* hexagonal InGaO3 [P63/mmc]: M06-HF calculated lowest direct bandgap 11.69 eV; vs measured: InGaO3 (β-Ga2O3 type, C2/m): band gap 3.3 eV (approximate)